Calculated properties

- rhombohedral S2SeZn3 (R3m, No. 160), +1.5% equibiaxial strain in (0001): DSH computed electronic band gap 3.26 eV